Simulation summary

compound, space group, functional, variation of reflectance R with polarisation at 555 nm [points]
Nb₁₀Ba₄O₂₅, "I4̄, tetragonal", DFT-r2SCAN, 4